crystal, symmetry, case, method, remark, result, measured
orthorhombic Sn2Pb3Se2Te3, Imm2, -, PET-OMat-S (machine-learned potential), -, lowest ω_opt(Γ) (< 0 if imaginary) -70.94 cm^-1, -
trigonal Mo2SSe3, P3m1, "neutral S-site vacancy (V_S), under -1% of biaxial strain in the (0001) plane, 24-atom cell, from the pure elements", LDA, doubtful: it includes the strain energy of another functional's geometry, formation energy E_f 3.71 eV, -
AlIn2GaN4, Pm, -, PET-MAD-S 1.6 (machine-learned potential), -, average volume per atom 13.2 Å³/atom, -
zinc-blende AlP, F-43m, "(110) slab, 9.6 Å film", LDA, -, theoretical lowest direct bandgap 1.230 eV, bulk AlP (F-43m): smallest direct gap 3.62 eV
L10 PdAg, -, -, PBEsol, -, average volume per atom 15.5 Å³/atom, -
orthorhombic Sb2SeSI2, Pmc2_1, -, PBE+D3, -, CBM effective mass 0.32 m₀, -
trigonal GaAl5Tl6S3Se9, P31m, -, r2SCAN+D3(BJ), -, average volume per atom 26.9 Å³/atom, -
TaS2, -, 2D sheet, PBE+SOC, -, electron work function 5.87 eV, -
jacobsite (Fe2MnO4), -, -, PBE, not the ground state; doubtful, mass per unit volume 5.098 g/cm^3; mean distance to the closest neighbouring atom 1.960 Å; length of lattice vector a 8.439 Å; avg. distance from Mn to its 4 NNs 1.921 Å, "density 4.87 g/cm³ (spinel, X-ray density), a = 8.517 Å (spinel, fired 1400 °C in air, water quenched)"
triclinic HfCl4, P-1, "neutral Cl-site vacancy (V_Cl) (1-fold site), 30-atom cell", PBE+D3(BJ), -, average outward movement of the atoms coordinating the defect site 0.657 Å; maximum host-atom displacement Δr_max 0.688 Å, -
tetragonal TaMgN2, P4/mmm, "(110) slab, 4.4 Å film", PBEsol, -, DOS near E_F (about ±0.2 eV) 0.276 states/eV per atom, -
Ta3NbC4, P-6m2, "O substituting for C (next to 5 Ta), 1 in 16", rSCAN, -, DOS near E_F (about ±0.4 eV) 0.419 states/eV per atom, -
tetragonal MnLiAs, P4/nmm, "neutral Mn-site vacancy (V_Mn), 24-atom cell, from the pure elements", r2SCAN, doubtful: it includes the strain energy of another functional's geometry, formation energy E_f 2.17 eV, -
orthorhombic NiCoSi2, Pmn2_1, "Sb incorporated on the Si sublattice (Sb_Si) (site 2 of 2), under -1.5% of biaxial strain in the (100) plane (on the ordered crystal's own axes), 12.5% Sb", LDA, -, DOS near E_F (about ±0.4 eV) 0.332 states/eV per atom, -
trigonal Ta6CN2, P312, "neutral antisite C on the N sublattice (C_N) (site 1 of 2), 27-atom cell, from the pure elements", PET-OMat-S (machine-learned potential), -, formation energy E_f 0.97 eV, -
tetragonal MnCrTe2, P4/mmm, "(110) slab, 11.5 Å film", PBE, -, theoretical E_gap 0.00 eV, -